First-principles data

At the harmonic transition-state theory on rev-vdW-DF2 level, the reaction Mo(CH2CHCH2)Cp(CO)2* + O* → Mo(CH2CHCH)Cp(CO)2* + OH* on Mo(110) precovered with 4.6 O per nm² (slab cell with a surface area of 1.75 nm²) (remark: this method missed its lab check on clean surfaces' barriers; may be too fast, as any rise to the separated fragments isn't counted) shows a log10 of the forward rate constant in s⁻¹ (200 °C, per site at unit coverages) of -2.4, a log10 of the forward rate constant in s⁻¹ (300 °C, per site at unit coverages) of 0.3 and a log10 of the forward rate constant in s⁻¹ (400 °C, per site at unit coverages) of 2.2. At the harmonic transition-state theory on optB88-vdW//rev-vdW-DF2 level, the reaction Ru(CH2CHCHCH2)(PhEt)* → Ru(CH2CHCCH2)(PhEt)* + H* on Ru(10-15) precovered with 5.9 O per nm² (1.69 nm² cell, PhEt: ethylbenzene) (remark: the same calculation in rev-vdW-DF2 missed its lab check on clean surfaces' barriers; the layer rearranges into a higher form than its reference, and a lower one may exist; the search may have missed a lower arrangement of the layer; may be too fast, as any rise to the separated fragments isn't counted) shows a log10 of the forward rate constant in s⁻¹ (200 °C) of 4.9, a log10 of the forward rate constant in s⁻¹ (300 °C) of 6.3, a log10 of the forward rate constant in s⁻¹ (400 °C) of 7.3 and a log10 of the reaction probability per collision from the gas (300 °C, if the layer doesn't block it) of 0.0. According to harmonic transition-state theory on RPBE//rev-vdW-DF2, CHC* dissociation into CH* and C* on Ir(111) with 5.8 preadsorbed N atoms per nm² (slab cell with a surface area of 1.03 nm²) (remark: the layer rearranges into a higher form than its reference, and a lower one may exist) has a log10 of the forward rate constant in s⁻¹ (200 °C) of -1.5, a log10 of the forward rate constant in s⁻¹ (300 °C) of 1.0 and a log10 of the forward rate constant in s⁻¹ (400 °C) of 2.7. According to harmonic transition-state theory on RPBE//rev-vdW-DF2, O abstraction from HCOOH* forming CHOH* and O* on Rh(111) functionalized with 1.3 acac per nm² (1.57 nm² cell, acac: acetylacetonate) (remark: the barrier may be too high, as the path starts above the reactants' lowest state) has a log10 of the forward rate constant in s⁻¹ (200 °C) of -0.3, a log10 of the forward rate constant in s⁻¹ (300 °C) of 1.9, a log10 of the forward rate constant in s⁻¹ (400 °C) of 3.4 and a log10 of the backward rate constant in s⁻¹ (300 °C, per site at unit coverages) of 4.8. At the harmonic transition-state theory on optB88-vdW//rev-vdW-DF2 level, the reaction AlCl* + H* → Al* + HCl* on Al/Ru-terminated RuAl(110) (remark: the same calculation in rev-vdW-DF2 missed its lab check on barriers; the path's real top is probably higher; only an estimate, as no saddle converged) shows a log10 of the forward rate constant in s⁻¹ (200 °C, per site at unit coverages) of -10.7, a log10 of the forward rate constant in s⁻¹ (300 °C, per site at unit coverages) of -6.2, a log10 of the forward rate constant in s⁻¹ (400 °C, per site at unit coverages) of -3.1 and a log10 of the backward rate constant in s⁻¹ (300 °C, per site at unit coverages) of 10.8. According to harmonic transition-state theory on RPBE//rev-vdW-DF2, the reaction Al(N(CH3)2)3* → Al(N(CH3)2)2* + N(CH3)2* on Al/Ni-terminated NiAl(110) precovered with 6.1 Cl per nm² (slab cell with a surface area of 1.64 nm²) (remark: the layer rearranges into a higher form than its reference, and a lower one may exist; the search may have missed a lower arrangement of the layer; may be too fast, as any rise to the separated fragments isn't counted; the reactant is unbound in this method, so this means little) has a log10 of the forward rate constant in s⁻¹ (200 °C) of 7.5, a log10 of the forward rate constant in s⁻¹ (300 °C) of 8.7 and a log10 of the forward rate constant in s⁻¹ (400 °C) of 9.5. According to harmonic transition-state theory on RPBE//rev-vdW-DF2, the bond-breaking step CH3N(CH2)CH2* → CH3NCH2* + CH2* on the Al/Cu-terminated (101) slab of θ-CuAl2 has a log10 of the forward rate constant in s⁻¹ (200 °C) of 1.6, a log10 of the forward rate constant in s⁻¹ (300 °C) of 3.7, a log10 of the forward rate constant in s⁻¹ (400 °C) of 5.2 and a log10 of the backward rate constant in s⁻¹ (300 °C, per site at unit coverages) of 0.4.